Q: What does r2SCAN+rVV10 give for the band of the bend of OH bonded to Si (mixed with the Si-O stretch of OH bonded to Si; motion of the slab's own bonds; the 3rd highest in wavenumber of 3 such; 2 modes per cell) at the reacting site before the step Zr-O-H* + HfCl4 → Zr-O-HfCl3* + HCl (earlier: ZrCl4 binds at O-H and loses Cl as HCl, then H2O replaces the grafted group's Cl with OH, releasing HCl (three times)) on Q³ α-cristobalite SiO₂(101) surface (4.9 SiOH nm⁻²) (simulation cell of 1.6 nm²) (remark: not checked against measurements)?
A: The IR intensity per cell with the field normal to the surface is 66 km/mol.

Task: estimate the rev-vdW-DF2 result for the band of the symmetric Si-Cl stretch of Cl bonded to Si (mixed with the skeletal bend at Si bonded to C, two Cl and N; one mode per cell) at the reacting site after the step N-H* + Si(nPr)Cl3 → N-Si(nPr)Cl2* + HCl on (0001)-oriented β-Si₃N₄ with 6.0 NH₂ and 6.0 NH surface species per nm² (simulation cell of 1.5 nm²) (remark: not checked against measurements; the product may have lower forms; less sure, as it couples to atoms that were held).
Answer: IR intensity per cell with the field normal to the surface 9.1 km/mol

Task: estimate the rev-vdW-DF2 result for the band of the umbrella of CH3 bonded to N (mixed with the antisymmetric deformation of CH3 bonded to N; 7 modes per cell) at the reacting site after the step Ti(NMe2)4 → Ti(NMe2)3* + NMe2* on clean Ru(0001) surface (simulation cell of 1.0 nm²) (remark: not checked against measurements; the product may have lower forms).
Answer: IR intensity per cell with the field normal to the surface 2.3 km/mol

Task: estimate the PBEsol result for the band of the skeletal bend at CH bonded to two C (the higher in wavenumber of 2 such; one mode per cell) at the reacting site after the step Si-H* + CoCp2 → Si-C5H5* + CoH(C5H5) on H-terminated Si(100)-(2×1) (one H per dimer atom) (simulation cell of 1.2 nm²) (remark: not checked against measurements; the product may have lower forms).
Answer: IR intensity per cell with the field normal to the surface 0.1 km/mol

Q: What does r2SCAN+rVV10 give for the band of the bend of GeH bonded to three Ge (8 modes per cell) at the reacting site after the step Ge-H* + Hf(NMe2)4 → Ge-Hf(NMe2)3* + HNMe2 on H/Ge(111) at 1 ML coverage (one H atop each surface Ge) (simulation cell of 1.2 nm²) (remark: not checked against measurements; the product may have lower forms)?
A: The IR intensity per cell with the field normal to the surface is 0.1 km/mol.

Task: estimate the r2SCAN+rVV10 result for the band of the C-O stretch of O bonded to C and two Mo (the lower in wavenumber of 2 such; one mode per cell) at the reacting site after the step CoCp(CO)2 → Co(C5H5)(CO)* + CO* on clean Mo(110) surface (simulation cell of 1.1 nm²) (remark: not checked against measurements; the product may have lower forms).
Answer: IR intensity per cell with the field normal to the surface 3.3 km/mol

Q: What does r2SCAN+rVV10 give for the band of the rock of CH2 bonded to C and Rh (one mode per cell) at the reacting site after the step ZnEt2 → ZnEt* + Et* on bare Rh(111) (1.0 nm² cell) (remark: not checked against measurements; the product may have lower forms)?
A: The IR intensity per cell with the field normal to the surface is 0.2 km/mol.

Q: What does PBEsol give for the band of the bend of OH bonded to Ga (mixed with the bend of OH bonded to Ga and Hf; the lower in wavenumber of 2 such; one mode per cell) at the reacting site after the step O-HfCl3* + H2O → O-HfCl2(OH)* + HCl (earlier: HfCl4 binds at O-H and loses Cl as HCl) on amorphous InGaZnO4 with 6.9 OH per nm² (1.2 nm² cell) (remark: not checked against measurements; one small patch, and a learned potential made the glass; other bonds also changed, which the equation doesn't show; the product may have lower forms)?
A: The IR intensity per cell with the field normal to the surface is 2.4 km/mol.

Q: What does r2SCAN+rVV10 give for the band of the antisymmetric C-H stretch of CH3 bonded to Si (6 modes per cell) at the reacting site after the step N-H* + SiMe3(NMe2) → N-SiMe3* + HNMe2 on aminated monoclinic HfO₂(001) covered with bridging NH₂ (3.8 per nm²) and bridging OH (3.8 per nm²) (simulation cell of 1.1 nm²) (remark: not checked against measurements; the product may have lower forms)?
A: The IR intensity per cell with the field normal to the surface is 32 km/mol.